At the r2SCAN meta-GGA level, SrPd$_{2}$Ga$_{3}$ (P6/mmm, #191) shows an interband ε2 (0.5 eV) of 74, an interband ε2 (0.75 eV) of 46, an interband ε2 (1 eV) of 25, an interband ε2 (1.25 eV) of 17, an interband ε2 (1.5 eV) of 12 and an interband ε2 (2 eV) of 8.1.
At the r2SCAN+rVV10 level, AgAu$_{2}$Te$_{4}$ (I4$_{1}$/a, #88) shows a states at the Fermi level of 0.41 per eV per atom.
According to r2SCAN meta-GGA, La2Ag4ZnAl3 (P-4m2) has a formation energy of -0.3 eV per atom.
At the r2SCAN meta-GGA level, La$_{2}$Pd$_{4}$InGe$_{3}$ (P-4m2, #115) shows an interband ε2 (3 eV) of 8.4 and an interband ε2 (5 eV) of 7.8.
At the r2SCAN meta-GGA level, Ni$_{3}$SiS$_{4}$ (C2, #5) shows a net magnetic moment of 0.0 μB per atom.
At the r2SCAN meta-GGA level, α-neptunium shows a colour CIELAB (L*) of 84, a colour CIELAB (a*) of 0.00, a colour CIELAB (b*) of 2 and a colour CIELAB (C*) of 2.
According to r2SCAN meta-GGA, Hf$_{2}$TiAlC (P4/mmm, #123) has a states at the Fermi level of 0.57 per eV per atom.
According to r2SCAN meta-GGA, ScPdAu (I4mm, #107) has a plasma frequency of 4.52 eV, a rms Fermi velocity of 5.03 ×10⁵ m/s, a resistivity times mean free path of 13.0 ×10⁻¹⁶ Ω m², a lowest plasma frequency of 4.42 eV, a highest plasma frequency of 4.73 eV and a resistivity times mean free path along best axis of 11.3 ×10⁻¹⁶ Ω m².